DFT results

| Formula | Symmetry | Functional | Net magnetic moment [μB per atom] |
|---|---|---|---|
| BaCoNiP2 | I-4m2 | DFT-HSE06 | 0.40 |